Computed values

According to DD-PBE0 on HSE06 geometries, a defect pair of In replacing Hf and Nb replacing Hf in baddeleyite-type HfO$_{2}$ (charge +1, spin 1/2, about C1 symmetry, nucleus: Hf with 7 O at 2.04 to 2.20 Å, 2.14 Å from the atom with the most spin) has a local spin population from Voronoi analysis of -0.014 electrons.
At the DD-PBE0 on HSE06 geometries level, a defect pair of vanadium replacing Si and a C self-interstitial in 4H-SiC (4H polytype, charge 0, spin 1/2, on the quasi-cubic site of Si, about Cs symmetry, nucleus: Si with 4 C at 1.86 to 1.90 Å, 2.96 Å from the atom with the most spin, mean of 2 alike) shows a local spin population from Voronoi analysis of 0.011 electrons.